Computed values

When plasma-free ALD of Rh metal on Rh(211) with [RhCl(PF3)2]2 and O2 (doses: 10 Pa for 2 s then 100 Pa for 10 s, with 5 s purges) is calculated with a mean-field microkinetic model on r2SCAN+rVV10//rev-vdW-DF2 (worse than guessing on published processes) (remark: this model missed its lab check; every site acts as a step edge in the model; saturation is unsure, as dense layers rebuild the surface; the slab's lower magnetic state isn't used; no growth of Rh; that may be false, as this functional puts deposition too far uphill), the net Rh GPC at 100 °C is 0.011 atoms/nm².